Relaxed structures from a DFT study of C on Ge's site at the 90° Shockley partial in Ge (Fd-3m)

They can include metastable forms and reference structures, such as a clean host or a free molecule. Learned potentials proposed many of the starting structures, and made any amorphous part.

The defect in the dipole's cell (CGe575, charge +2), relaxed in r2SCAN:
576
Lattice="19.6666 -19.7399 -0.006 21.9507 19.7399 -0.0039 0 0 16.0607" pbc="T T T"
Ge 17.173 -13.568 0.049
Ge 24.101 -13.558 0.039
Ge 19.487 -12.744 0.038
Ge 26.371 -12.69 0.028
Ge 12.454 -10.283 0.036
Ge 19.456 -10.276 -0.007
Ge 14.792 -9.45 -0.001
Ge 32.074 6.057 0.048
Ge 27.417 9.459 -0.002
Ge 22.748 10.282 -0.006
Ge 29.755 10.291 0.033
Ge 22.711 12.748 0.04
Ge 25.024 13.567 0.049
Ge 21.932 -16.856 0.103
Ge 17.274 -16.036 0.091
Ge 7.8 -6.945 0.058
Ge 10.132 -6.043 0.051
Ge 10.12 -3.52 0.073
Ge 5.271 -2.869 0.117
Ge 36.918 2.845 0.094
Ge 9.041 3.033 0.117
Ge 32.082 3.538 0.068
Ge 4.539 3.726 0.103
Ge 34.407 6.952 0.051
Ge 18.101 13.569 0.05
Ge 17.907 16.014 0.057
Ge 24.91 16.031 0.096
Ge 20.201 16.86 0.066
Ge 39.607 -0.416 0.189
Ge 2.583 0.421 0.205
Ge 37.243 0.37 0.236
Ge 4.938 -0.406 0.27
Ge 32.795 -0.742 0.46
Ge 9.486 0.654 0.55
Ge 30.408 -0.687 1.45
Ge 11.864 0.67 1.49
Ge 29.975 -3.06 1.828
Ge 16.449 -0.412 1.761
Ge 23.411 -0.401 1.818
Ge 18.809 0.417 1.821
Ge 25.773 0.423 1.752
Ge 29.775 -10.224 1.934
Ge 32.089 -7.087 1.924
Ge 25.23 -6.985 1.937
Ge 20.662 -6.161 1.94
Ge 27.533 -6.185 1.913
Ge 20.783 -3.694 1.898
Ge 27.642 -3.748 1.852
Ge 13.731 -3.629 1.9
Ge 16.135 -2.863 1.892
Ge 23.117 -2.856 1.885
Ge 19.101 2.873 1.885
Ge 26.081 2.873 1.885
Ge 12.309 3.052 1.861
Ge 28.484 3.635 1.89
Ge 21.434 3.709 1.894
Ge 14.621 3.761 1.872
Ge 14.679 6.204 1.916
Ge 21.547 6.174 1.941
Ge 16.971 7.031 1.926
Ge 23.876 6.997 1.949
Ge 10.121 7.102 1.937
Ge 12.432 10.239 1.94
Ge 15.988 -12.753 2.05
Ge 22.951 -12.734 2.04
Ge 15.966 -10.276 2.01
Ge 22.914 -10.273 1.992
Ge 18.295 -9.457 1.995
Ge 11.289 -9.424 2.045
Ge 25.208 -9.434 1.978
Ge 18.333 -6.987 1.952
Ge 11.303 -6.913 2.047
Ge 34.362 -6.242 2.042
Ge 13.662 -6.116 1.959
Ge 34.303 -3.816 2.008
Ge 28.548 6.122 1.954
Ge 7.848 6.257 2.048
Ge 30.904 6.923 2.043
Ge 30.919 9.432 2.043
Ge 16.984 9.491 1.96
Ge 23.911 9.465 1.997
Ge 19.29 10.287 1.992
Ge 26.24 10.281 2.009
Ge 19.253 12.743 2.047
Ge 18.469 -16.853 2.107
Ge 20.765 -16.024 2.1
Ge 13.665 -13.603 2.064
Ge 20.655 -13.563 2.052
Ge 6.588 -6.146 2.071
Ge 6.504 -3.67 2.111
Ge 36.524 -2.898 2.115
Ge 8.825 -2.769 2.12
Ge 33.376 2.743 2.095
Ge 5.686 2.896 2.122
Ge 35.694 3.655 2.091
Ge 7.91 3.825 2.114
Ge 26.213 12.756 2.051
Ge 21.544 13.572 2.051
Ge 21.388 16.031 2.079
Ge 23.696 16.853 2.099
Ge 1.46 -0.418 2.202
Ge 40.728 0.42 2.192
Ge 36.166 -0.446 2.299
Ge 6.049 0.443 2.303
Ge 33.778 0.286 2.433
Ge 8.43 -0.325 2.487
Ge 29.316 0.306 3.542
Ge 12.928 -0.311 3.572
Ge 26.908 -0.417 3.726
Ge 15.326 0.428 3.743
Ge 19.933 -0.411 3.836
Ge 22.287 0.428 3.832
Ge 28.628 -9.446 3.944
Ge 28.632 -7.027 3.926
Ge 30.95 -6.331 3.925
Ge 24.119 -6.145 3.939
Ge 30.964 -3.932 3.892
Ge 17.289 -3.695 3.906
Ge 24.251 -3.683 3.888
Ge 19.651 -2.87 3.903
Ge 26.579 -2.866 3.855
Ge 12.557 -2.762 3.898
Ge 29.659 2.76 3.884
Ge 15.67 2.876 3.872
Ge 22.57 2.885 3.899
Ge 17.984 3.711 3.89
Ge 24.93 3.706 3.899
Ge 11.258 3.932 3.894
Ge 18.087 6.178 3.933
Ge 11.26 6.333 3.933
Ge 13.576 7.037 3.93
Ge 26.369 -12.692 4.044
Ge 12.455 -10.288 4.049
Ge 19.459 -10.273 4.008
Ge 26.336 -10.255 3.992
Ge 14.792 -9.452 4.014
Ge 21.771 -9.446 3.994
Ge 14.824 -6.965 3.971
Ge 21.807 -6.98 3.952
Ge 17.177 -6.165 3.954
Ge 25.033 6.175 3.953
Ge 20.403 6.996 3.95
Ge 27.386 6.972 3.966
Ge 13.576 9.456 3.951
Ge 20.434 9.459 3.997
Ge 27.415 9.458 4.013
Ge 15.866 10.272 3.995
Ge 22.745 10.285 4.006
Ge 21.929 -16.857 4.117
Ge 17.284 -16.025 4.107
Ge 17.178 -13.561 4.064
Ge 24.099 -13.559 4.055
Ge 19.491 -12.739 4.053
Ge 7.799 -6.945 4.074
Ge 10.131 -6.043 4.067
Ge 10.116 -3.52 4.09
Ge 33.179 -3.022 4.078
Ge 5.263 -2.871 4.127
Ge 36.926 2.872 4.12
Ge 9.039 3.028 4.133
Ge 32.096 3.511 4.07
Ge 4.537 3.724 4.119
Ge 32.08 6.038 4.056
Ge 34.409 6.945 4.062
Ge 29.754 10.289 4.05
Ge 15.834 12.706 4.053
Ge 22.711 12.751 4.054
Ge 18.105 13.562 4.061
Ge 25.023 13.567 4.064
Ge 17.996 16.016 4.12
Ge 24.899 16.031 4.102
Ge 20.266 16.861 4.12
Ge 39.624 -0.415 4.213
Ge 2.578 0.418 4.218
Ge 4.933 -0.409 4.285
Ge 37.275 0.414 4.279
Ge 32.731 -0.65 4.536
Ge 9.484 0.65 4.567
Ge 30.36 -0.657 5.494
Ge 11.862 0.666 5.507
Ge 16.449 -0.41 5.776
Ge 23.417 -0.402 5.83
Ge 18.808 0.424 5.835
Ge 25.78 0.419 5.762
Ge 32.087 -7.091 5.948
Ge 27.535 -6.183 5.929
Ge 20.798 -3.694 5.912
Ge 27.608 -3.742 5.888
Ge 13.73 -3.63 5.914
Ge 29.922 -3.036 5.877
Ge 16.133 -2.862 5.905
Ge 23.141 -2.858 5.899
Ge 19.097 2.883 5.9
Ge 26.085 2.87 5.899
Ge 12.307 3.048 5.877
Ge 28.487 3.632 5.901
Ge 21.433 3.71 5.908
Ge 14.619 3.756 5.889
Ge 14.678 6.197 5.934
Ge 15.968 -10.273 6.026
Ge 22.913 -10.273 6.008
Ge 29.774 -10.225 5.95
Ge 18.298 -9.455 6.011
Ge 25.206 -9.433 5.995
Ge 18.335 -6.985 5.966
Ge 25.233 -6.985 5.953
Ge 20.666 -6.16 5.954
Ge 13.661 -6.117 5.974
Ge 28.55 6.118 5.967
Ge 21.544 6.175 5.956
Ge 16.978 7.003 5.954
Ge 23.874 6.999 5.963
Ge 10.119 7.1 5.952
Ge 16.999 9.45 6
Ge 23.907 9.468 6.012
Ge 12.432 10.235 5.957
Ge 19.293 10.282 6.011
Ge 26.237 10.281 6.024
Ge 18.471 -16.85 6.126
Ge 20.767 -16.023 6.118
Ge 13.667 -13.592 6.082
Ge 20.655 -13.562 6.068
Ge 15.992 -12.749 6.066
Ge 22.951 -12.733 6.056
Ge 11.289 -9.429 6.059
Ge 11.303 -6.917 6.061
Ge 34.357 -6.24 6.057
Ge 6.585 -6.145 6.086
Ge 34.297 -3.809 6.12
Ge 6.491 -3.67 6.127
Ge 36.521 -2.89 6.129
Ge 8.817 -2.77 6.136
Ge 33.381 2.767 6.126
Ge 5.684 2.894 6.138
Ge 35.699 3.672 6.116
Ge 7.908 3.822 6.129
Ge 7.846 6.255 6.064
Ge 30.91 6.908 6.055
Ge 30.922 9.422 6.057
Ge 19.255 12.74 6.061
Ge 26.211 12.757 6.068
Ge 21.548 13.569 6.07
Ge 21.433 16.029 6.121
Ge 23.726 16.855 6.129
Ge 1.467 -0.418 6.223
Ge 40.738 0.424 6.215
Ge 36.167 -0.438 6.309
Ge 6.044 0.44 6.318
Ge 8.426 -0.326 6.504
Ge 33.789 0.325 6.478
Ge 12.928 -0.312 7.589
Ge 29.289 0.318 7.578
Ge 19.935 -0.41 7.847
Ge 26.894 -0.414 7.752
Ge 15.327 0.427 7.76
Ge 22.291 0.428 7.845
Ge 28.634 -7.024 7.942
Ge 30.95 -6.323 7.946
Ge 30.966 -3.922 7.918
Ge 17.288 -3.695 7.917
Ge 24.252 -3.683 7.92
Ge 19.65 -2.87 7.91
Ge 26.581 -2.863 7.903
Ge 12.557 -2.763 7.912
Ge 29.653 2.766 7.905
Ge 15.67 2.876 7.89
Ge 22.571 2.886 7.912
Ge 17.985 3.709 7.915
Ge 24.931 3.706 7.911
Ge 11.258 3.932 7.91
Ge 11.261 6.333 7.948
Ge 13.577 7.036 7.946
Ge 19.459 -10.273 8.024
Ge 26.337 -10.254 8.008
Ge 14.791 -9.452 8.029
Ge 21.772 -9.446 8.011
Ge 28.629 -9.443 7.96
Ge 14.823 -6.965 7.986
Ge 21.808 -6.98 7.967
Ge 17.176 -6.165 7.968
Ge 24.12 -6.144 7.955
Ge 18.088 6.175 7.967
Ge 25.034 6.175 7.965
Ge 20.403 6.995 7.969
Ge 27.387 6.971 7.979
Ge 13.577 9.456 7.968
Ge 20.434 9.458 8.017
Ge 27.416 9.457 8.026
Ge 15.866 10.272 8.012
Ge 22.745 10.284 8.027
Ge 21.929 -16.857 8.136
Ge 17.284 -16.026 8.127
Ge 17.178 -13.561 8.081
Ge 24.099 -13.558 8.071
Ge 19.491 -12.739 8.069
Ge 26.37 -12.691 8.059
Ge 12.454 -10.289 8.067
Ge 7.799 -6.946 8.087
Ge 10.131 -6.044 8.081
Ge 10.116 -3.52 8.102
Ge 36.926 2.87 8.141
Ge 9.039 3.028 8.148
Ge 32.094 3.506 8.104
Ge 4.537 3.725 8.135
Ge 32.079 6.035 8.08
Ge 34.408 6.944 8.082
Ge 29.754 10.289 8.06
Ge 15.834 12.707 8.064
Ge 22.709 12.751 8.076
Ge 18.106 13.562 8.073
Ge 25.022 13.566 8.083
Ge 17.998 16.015 8.128
Ge 24.898 16.03 8.139
Ge 20.267 16.86 8.139
Ge 33.181 -3.027 8.19
Ge 5.262 -2.872 8.155
Ge 39.622 -0.416 8.229
Ge 2.579 0.418 8.24
Ge 4.933 -0.409 8.305
Ge 37.27 0.411 8.297
Ge 32.734 -0.644 8.562
Ge 9.485 0.65 8.581
Ge 30.365 -0.649 9.51
Ge 11.863 0.668 9.522
Ge 16.451 -0.412 9.791
Ge 23.411 -0.401 9.85
Ge 25.774 0.424 9.786
Ge 27.538 -6.176 9.945
Ge 20.781 -3.694 9.924
Ge 27.65 -3.736 9.929
Ge 13.731 -3.63 9.928
Ge 29.984 -3.033 9.934
Ge 16.135 -2.863 9.919
Ge 23.116 -2.856 9.911
Ge 18.811 0.417 9.851
Ge 19.102 2.873 9.916
Ge 26.081 2.875 9.915
Ge 12.308 3.051 9.893
Ge 28.482 3.638 9.919
Ge 21.435 3.708 9.923
Ge 14.62 3.76 9.906
Ge 15.964 -10.277 10.041
Ge 22.916 -10.271 10.024
Ge 29.776 -10.223 9.965
Ge 18.294 -9.458 10.025
Ge 25.21 -9.43 10.011
Ge 32.091 -7.086 9.967
Ge 18.332 -6.988 9.981
Ge 25.235 -6.98 9.968
Ge 20.661 -6.161 9.968
Ge 13.662 -6.116 9.988
Ge 28.547 6.123 9.984
Ge 14.679 6.202 9.952
Ge 21.548 6.174 9.972
Ge 16.971 7.028 9.982
Ge 23.877 6.996 9.978
Ge 10.121 7.103 9.967
Ge 16.985 9.487 10.038
Ge 23.911 9.465 10.027
Ge 12.433 10.24 9.972
Ge 19.29 10.286 10.029
Ge 26.24 10.28 10.039
Ge 18.47 -16.853 10.145
Ge 20.766 -16.023 10.134
Ge 13.662 -13.606 10.101
Ge 20.656 -13.562 10.084
Ge 15.986 -12.755 10.082
Ge 22.952 -12.732 10.072
Ge 11.288 -9.424 10.073
Ge 11.303 -6.914 10.076
Ge 34.364 -6.242 10.075
Ge 6.588 -6.146 10.101
Ge 6.503 -3.67 10.143
Ge 36.525 -2.906 10.143
Ge 35.693 3.651 10.141
Ge 7.911 3.825 10.144
Ge 7.849 6.257 10.079
Ge 30.905 6.922 10.067
Ge 30.92 9.432 10.069
Ge 19.25 12.741 10.078
Ge 26.213 12.755 10.084
Ge 21.541 13.572 10.091
Ge 34.303 -3.819 10.236
Ge 8.825 -2.769 10.152
Ge 1.46 -0.418 10.243
Ge 40.728 0.419 10.237
Ge 33.375 2.732 10.164
Ge 5.686 2.896 10.153
Ge 21.386 16.03 10.165
Ge 23.694 16.852 10.16
Ge 36.168 -0.455 10.326
Ge 6.049 0.443 10.334
Ge 8.429 -0.325 10.519
Ge 33.782 0.273 10.528
Ge 12.929 -0.312 11.603
Ge 29.304 0.322 11.597
Ge 26.9 -0.411 11.77
Ge 15.328 0.426 11.774
Ge 17.286 -3.696 11.934
Ge 24.228 -3.683 11.923
Ge 19.647 -2.871 11.929
Ge 26.547 -2.858 11.9
Ge 12.56 -2.763 11.928
Ge 19.934 -0.413 11.866
Ge 22.288 0.428 11.864
Ge 29.648 2.773 11.924
Ge 15.671 2.874 11.904
Ge 22.571 2.885 11.929
Ge 17.987 3.703 11.925
Ge 24.93 3.707 11.929
Ge 11.26 3.937 11.926
Ge 19.456 -10.276 12.038
Ge 26.341 -10.252 12.024
Ge 14.792 -9.45 12.044
Ge 21.768 -9.448 12.024
Ge 28.633 -9.439 11.975
Ge 14.824 -6.964 12.001
Ge 21.803 -6.982 11.981
Ge 28.63 -7.022 11.956
Ge 30.945 -6.322 11.961
Ge 17.177 -6.165 11.983
Ge 24.114 -6.145 11.968
Ge 31.056 -3.928 11.984
Ge 18.091 6.168 11.974
Ge 25.034 6.175 11.983
Ge 11.264 6.34 11.964
Ge 13.579 7.045 11.964
Ge 20.404 6.996 11.983
Ge 27.386 6.973 11.996
Ge 13.58 9.467 11.984
Ge 20.436 9.46 12.031
Ge 27.417 9.458 12.043
Ge 22.748 10.282 12.04
Ge 21.933 -16.855 12.15
Ge 17.276 -16.035 12.144
Ge 17.173 -13.568 12.095
Ge 24.102 -13.556 12.087
Ge 19.487 -12.744 12.084
Ge 26.372 -12.688 12.074
Ge 12.454 -10.283 12.08
Ge 7.8 -6.945 12.103
Ge 10.132 -6.043 12.097
Ge 10.12 -3.52 12.119
Ge 32.08 3.536 12.107
Ge 4.54 3.727 12.15
Ge 32.074 6.055 12.087
Ge 34.407 6.952 12.094
Ge 15.848 10.33 12.059
Ge 29.755 10.291 12.077
Ge 22.711 12.748 12.089
Ge 15.802 12.791 12.132
Ge 18.097 13.565 12.087
Ge 25.024 13.566 12.097
Ge 24.91 16.031 12.145
Ge 5.271 -2.869 12.164
Ge 36.92 2.847 12.167
Ge 9.041 3.032 12.163
Ge 17.9 16.006 12.197
Ge 20.194 16.856 12.195
Ge 4.938 -0.406 12.319
Ge 39.609 -0.417 12.254
Ge 2.583 0.421 12.253
Ge 37.249 0.376 12.333
Ge 33.337 -3.132 12.452
Ge 32.768 -0.722 12.639
Ge 9.487 0.653 12.596
Ge 30.367 -0.687 13.519
Ge 11.864 0.668 13.536
Ge 16.449 -0.412 13.806
Ge 25.777 0.424 13.804
Ge 27.58 -3.753 13.915
Ge 20.784 -3.694 13.942
Ge 13.731 -3.63 13.944
Ge 29.889 -3.056 13.898
Ge 16.134 -2.863 13.935
Ge 23.119 -2.856 13.93
Ge 23.413 -0.401 13.866
Ge 18.809 0.417 13.866
Ge 19.101 2.874 13.931
Ge 26.08 2.875 13.932
Ge 12.309 3.05 13.907
Ge 28.48 3.64 13.938
Ge 21.434 3.709 13.939
Ge 14.621 3.757 13.919
Ge 22.911 -10.275 14.038
Ge 29.806 -10.183 13.98
Ge 18.296 -9.455 14.041
Ge 25.203 -9.437 14.024
Ge 18.333 -6.986 13.997
Ge 25.223 -6.99 13.982
Ge 32.137 -7.003 13.976
Ge 20.663 -6.16 13.984
Ge 27.522 -6.19 13.957
Ge 13.662 -6.116 14.004
Ge 28.547 6.125 14.001
Ge 14.68 6.198 13.964
Ge 21.547 6.174 13.987
Ge 16.976 7.011 13.985
Ge 23.877 6.997 13.994
Ge 10.138 7.132 13.982
Ge 16.995 9.463 14.03
Ge 23.912 9.465 14.043
Ge 12.473 10.301 13.986
Ge 19.291 10.289 14.042
Ge 20.768 -16.022 14.148
Ge 13.667 -13.583 14.112
Ge 20.654 -13.563 14.098
Ge 15.991 -12.746 14.096
Ge 22.949 -12.734 14.086
Ge 15.968 -10.271 14.056
Ge 11.289 -9.424 14.089
Ge 11.304 -6.914 14.092
Ge 6.589 -6.146 14.116
Ge 34.344 -5.898 14.101
Ge 35.695 3.683 14.146
Ge 7.862 6.274 14.093
Ge 30.905 6.922 14.085
Ge 30.92 9.432 14.086
Ge 26.24 10.28 14.055
Ge 19.246 12.747 14.092
Ge 26.214 12.755 14.098
Ge 21.542 13.567 14.101
Ge 18.474 -16.852 14.157
C 34.293 -3.826 14.159
Ge 6.504 -3.67 14.157
Ge 36.177 -3.026 14.165
Ge 8.826 -2.768 14.166
Ge 40.735 0.424 14.245
Ge 33.368 2.813 14.155
Ge 5.693 2.904 14.168
Ge 7.918 3.837 14.158
Ge 21.423 16.026 14.151
Ge 23.718 16.857 14.159
Ge 36.079 -0.507 14.336
Ge 1.465 -0.416 14.253
Ge 6.052 0.448 14.348
Ge 8.431 -0.325 14.534
Ge 33.769 0.39 14.52
Ge 12.929 -0.312 15.618
Ge 29.313 0.31 15.603
Ge 26.905 -0.415 15.784
Ge 15.327 0.426 15.79
Ge 31.008 -3.941 15.881
Ge 24.232 -3.683 15.944
Ge 33.304 -3.16 15.89
Ge 19.646 -2.871 15.946
Ge 26.552 -2.861 15.919
Ge 12.56 -2.763 15.944
Ge 19.932 -0.413 15.88
Ge 22.286 0.428 15.878
Ge 29.653 2.766 15.934
Ge 15.671 2.874 15.919
Ge 22.57 2.885 15.944
Ge 17.987 3.703 15.941
Ge 24.929 3.708 15.945
Ge 11.26 3.938 15.938
Ge 26.338 -10.256 16.036
Ge 21.768 -9.448 16.041
Ge 28.63 -9.445 15.988
Ge 14.824 -6.964 16.017
Ge 21.803 -6.982 15.998
Ge 28.622 -7.03 15.97
Ge 30.936 -6.335 15.965
Ge 17.177 -6.165 15.999
Ge 24.115 -6.146 15.985
Ge 17.286 -3.696 15.95
Ge 18.091 6.168 15.988
Ge 25.034 6.176 15.998
Ge 11.264 6.341 15.977
Ge 13.579 7.046 15.972
Ge 20.404 6.996 15.997
Ge 27.386 6.974 16.013
Ge 13.579 9.468 15.993
Ge 20.436 9.46 16.044
Ge 15.847 10.334 16.008
Ge 15.806 12.794 16.053
